DFT results

formula  symmetry  system  functional  result  lab value
trigonal Ga₂InLi₂Si₂As  #156  -  r2SCAN+rVV10  density 4.26 g/cm³; energy above competing phases 79 meV/atom; cohesive energy 3.33 eV/atom  -
triclinic AuPS₄  #2  -  rev-vdW-DF2  density 3.88 g/cm³; energy above competing phases -20 meV/atom  -
cubic Bi₃Li₃Te₂O₁₂  #230  -  r2SCAN  density 7.31 g/cm³; energy above competing phases -17 meV/atom; cohesive energy 4.04 eV/atom  -
rhombohedral InO  #166  -  PBEsol  density 7.12 g/cm³; energy above competing phases 98 meV/atom; states at Fermi level 0.07 per eV per atom  -
rhombohedral Al₂LiB₄N  #166  -  r2SCAN  density 2.85 g/cm³; energy above competing phases 187 meV/atom; cohesive energy 5.17 eV/atom; states at Fermi level 0.13 per eV per atom  -
orthorhombic Ge₆S₇  #63  -  r2SCAN+D4  density 3.42 g/cm³; energy above competing phases 31 meV/atom  -
γ-BiB₃O₆  #14  -  r2SCAN  density 5.82 g/cm³; energy above competing phases 118 meV/atom; cohesive energy 5.98 eV/atom  BiB3O6 (C2): density = 4.9 g/cm³
tetragonal TiZn₂Ba₂N₄  #132  -  r2SCAN+rVV10  density 5.97 g/cm³; energy above competing phases 145 meV/atom; cohesive energy 4.38 eV/atom  -
hexagonal Li₂B₃C₁₃  #187  -  r2SCAN  density 1.97 g/cm³; cohesive energy 6.77 eV/atom; states at Fermi level 0.128 per eV per atom  -
tetragonal ordered Mg₀.₅Zn₀.₅O  #141  -  r2SCAN  density 5.31 g/cm³; energy above competing phases 46 meV/atom; cohesive energy 4.47 eV/atom  -
trigonal Be₂N₅H₃B₄F₄  #143  -  r2SCAN+rVV10  density 1.93 g/cm³; energy above competing phases 18 meV/atom; cohesive energy 5.61 eV/atom  -
trigonal Sn₂MgTe₃  #164  -  r2SCAN+rVV10  density 5.94 g/cm³; energy above competing phases 40 meV/atom; cohesive energy 3.20 eV/atom  -
tetragonal W₃Ta₂Si₁₀  #139  -  r2SCAN  density 9.57 g/cm³; energy above competing phases 31 meV/atom; cohesive energy 6.11 eV/atom; states at Fermi level 0.17 per eV per atom  -
ZnAlPSe  R3m  -  r2SCAN+rVV10  density 3.94 g/cm³; energy above competing phases 8 meV/atom; cohesive energy 3.69 eV/atom  -
orthorhombic HgAs₂  #33  -  r2SCAN  density 7.04 g/cm³; cohesive energy 2.03 eV/atom  -
CaTaNbO6  Pna21  -  r2SCAN  density 6.10 g/cm³; energy above competing phases 3 meV/atom; cohesive energy 6.93 eV/atom  -
K8BaMg16Ga6F48  Fm-3m  -  r2SCAN  density 3.57 g/cm³; energy above competing phases 83 meV/atom; cohesive energy 4.56 eV/atom  -
monoclinic CrFeRb₄O₈  #8  -  r2SCAN+U  density 3.67 g/cm³; energy above competing phases 54 meV/atom  -
monoclinic NbNa₃O₄  #13  -  r2SCAN+rVV10  density 3.95 g/cm³; energy above competing phases 8 meV/atom; cohesive energy 5.16 eV/atom  NbNa3O4 (monoclinic, C2/m): density = 3.84 g/cm³
orthorhombic AlSbTe  #62  -  rev-vdW-DF2  density 4.86 g/cm³; energy above competing phases 19 meV/atom  -
hexagonal Pb₃Tm₅Ge  #193  -  PBEsol  density 11.29 g/cm³; energy above competing phases -26 meV/atom; states at Fermi level 0.56 per eV per atom  -
tetragonal BeP₂N₄  #122  -  r2SCAN  density 3.54 g/cm³; energy above competing phases 130 meV/atom; cohesive energy 4.96 eV/atom  -
MnP-type PtGe  -  -  r2SCAN  density 13.54 g/cm³; energy above competing phases -32 meV/atom; cohesive energy 5.25 eV/atom; states at Fermi level 0.24 per eV per atom  -
triclinic V₂SiO₅  #2  -  r2SCAN  density 4.21 g/cm³; energy above competing phases 19 meV/atom; cohesive energy 6.30 eV/atom  -
tetragonal Cu₂BaSe₂  #139  -  r2SCAN  density 6.53 g/cm³; energy above competing phases 28 meV/atom; cohesive energy 4.00 eV/atom  -
CaB2  P6/mmm  -  r2SCAN  density 2.80 g/cm³; energy above competing phases 181 meV/atom; cohesive energy 5.03 eV/atom; states at Fermi level 0.29 per eV per atom  -
trigonal Sc₁₂C₅S₇  #162  -  r2SCAN  density 3.62 g/cm³; energy above competing phases 3 meV/atom; cohesive energy 6.12 eV/atom; states at Fermi level 0.23 per eV per atom  -
orthorhombic Ag₄Pt₃IrAs  #38  -  r2SCAN+rVV10  density 14.61 g/cm³; cohesive energy 4.63 eV/atom; states at Fermi level 0.397 per eV per atom  -
monoclinic Hg₃S₂O₇  #13  spin-paired calculation  rev-vdW-DF2  density 6.35 g/cm³  -
orthorhombic Nb₈Ca₄Sr₂BaKO₂₄  #47  -  r2SCAN  density 5.34 g/cm³; energy above competing phases 45 meV/atom; cohesive energy 6.40 eV/atom; states at Fermi level 0.26 per eV per atom  -
hexagonal Al₃Ni₂Tb  #191  -  r2SCAN  density 6.30 g/cm³; energy above competing phases 24 meV/atom; states at Fermi level 0.48 per eV per atom  -
YScTe2Se2  C2/c  -  r2SCAN  density 5.40 g/cm³; cohesive energy 4.49 eV/atom  -